Q: What does PBEsol give for Bi_6 on clean RuO$_2$(110) (prior to any reaction with the substrate) (remark: the same calculation in r2SCAN+rVV10 missed its lab check; a larger cell may hold a lower, longer shape; the slab's magnetism may be an artefact)?
A: The energy change on going from the flat-lying to the heaped or upright form is 0.70 eV.

Q: What does PBEsol on r²SCAN geometries give for rhodium interstitial in amorphous As$_2$Se$_3$ (charge q = +2, E$_F$ − E$_{VBM}$ = E$_g$/2, mean of the per-cell minimum-energy sites) (remark: not checked against measurements; a learned potential made the glass; the guest binds to a flaw of the glass in some cells; charge or spin leaves the guest in some cells)?
A: The solution energy with bulk rhodium as the reference state is -0.02 eV and the solution energy (atomic Rh reference) is -6.69 eV.

Q: What does ωB97X-D3(BJ) give for the gas-phase oxidative addition Co(CH2CHCH2)(CO)2 + CH4 → CoH(CH2CHCH2)(CH3)(CO)2 (remark: a species has a lower, rearranged form; the path may end in a higher isomer of the product)?
A: The internuclear distance R(C-H) of the ruptured bond in the reaction product is 3.53 Å, the BO_Mayer(C–H) of the broken bond in the product is 0.08, the r(Co–C) for the bond formed in the product is 2.05 Å, the Mayer bond index for the Co-C bond formed in the product is 0.82, the r(Co–H) for the bond formed in the product is 1.50 Å and the Mayer bond index for the Co-H bond formed in the product is 0.69.

Q: What does RPBE + harmonic transition-state theory on rescaled r²SCAN geometries and vibrations give for interstitial Cl diffusion in titanium carbide in Fm$\bar{3}$m (Cl replacing C at rest, the C atom kicked out, gas reference Cl$_2$ at 1 bar, dilute, no compounds formed) (remark: not checked against measurements; the lowest interstitial has a host atom off its site, which may take a high barrier to reach; the small cell strains the saddle, raising its energy; a lower path may have been missed)?
A: The base-10 logarithm of the permeability in atoms per meter per second at 100 °C is -103.3, the base-10 logarithm of the permeability in atoms per meter per second at 400 °C is -48.8 and the base-10 logarithm of the permeability in atoms per meter per second at 800 °C is -23.5.

Q: What does DD-PBE0 on HSE06 geometries give for an Ir dopant on a Hf site (IrHf) in monoclinic hafnium oxide (charge +2, spin 3/2, about C1 symmetry, nucleus: O with 1 Ir at 1.99 Å and 3 Hf at 2.21 to 2.40 Å, 1.99 Å from the atom with the most spin) (remark: the ground state is unsure)?
A: The ¹⁷O A$_{iso}$ is -4.31 MHz, the anisotropic ¹⁷O hyperfine coupling constant b (A∥ = a + 2b) is 4.28 MHz, the ¹⁷O quadrupole coupling constant is -4.98 MHz and the net spin within the atom's Voronoi cell is 0.133 electrons.

Q: What does DD-RSH-CAM give for a Pd dopant on a Zn site (PdZn) in zincblende zinc telluride?
A: The PL band width W(300 K) for electron capture by the 0 state is 0.25 eV.

Task: estimate the PBEsol on HSE06 geometries result for the Ca–Si complex (CaGa–SiGa) in wurtzite gallium nitride in P6$_3$mc (charge +1, spin 1/2, about C1 symmetry, nucleus: Ca with 4 N at 2.20 to 2.26 Å, part of the defect, 2.26 Å from the atom with the most spin).
Answer: eQV_zz/h for ⁴³Ca -1.25 MHz and net spin within the atom's Voronoi cell 0.031 electrons

Task: estimate the r²SCAN+rVV10 result for a free-standing 6-cation-layer film of BCT-ZnO (P42/mnm) with (100) faces (2×1 slab with HF adsorbed on both sides, 2 per 36 Å² on each, indexed to a 5.5 × 5.5 × 3.3 Å cell) (remark: not checked against measurements).
Answer: average bond length d$_{avg}$ in cation layer 1 from the surface (mean of both sides of the slab) 1.955 Å, average bond length d$_{avg}$ in cation layer 2 from the surface (mean of both sides of the slab) 1.967 Å and average bond length d$_{avg}$ in cation layer 3 from the surface (mean of both sides of the slab) 1.966 Å